DFT results

ordered Ga0.25Al0.75P [P-43m], Au-on-Ga substitution, alloy with an ordered atomic arrangement; r²SCAN (remark: this charge state isn't settled); shortest Au–P bond length, q = +1 2.45 angstrom; Δr(Au) from the lattice site, q = +1 0.01 angstrom; shortest Au–P bond length, q = 0 2.41 angstrom; Δr(Au) from the lattice site, q = 0 0.13 angstrom
zinc-blende AlP [F-43m], Au on Al's site; r²SCAN (remark: this charge state isn't settled); shortest Au–P bond length, q = +1 2.39 angstrom; Δr(Au) from the lattice site, q = +1 0.13 angstrom; shortest Au–P bond length, q = 0 2.40 angstrom; Δr(Au) from the lattice site, q = 0 0.17 angstrom